Formula, Symmetry, Case, Theory, Result
WSiC2, P63mc, -3% uniaxial strain along [11-20], GGA-PBE, unit cell dimension a 3.109 Å; unit-cell edge length c 11.31 Å; ρ 8.445 g cm⁻³; average distance from each atom to its closest neighbor 1.926 Å; shortest W–neighbor distance in the first coordination shell 2.022 Å; longest W bond length in the first coordination shell 2.140 Å
SnHfS2Se2, P3m1, "-3.6% biaxial strain in (0001), no Poisson relaxation", mBJ, theoretical min. direct gap 1.540 eV
gallium mononitride, -, (0001) plane strained biaxially by +1.5%, PET-OMat-S (machine-learned potential), frequency of the lowest Γ-point optical mode (negative values denote imaginary frequencies) 147.8 cm⁻¹
ReTaSe4, -, 2D form, GGA-PBEsol, CBM depth below vacuum 4.05 eV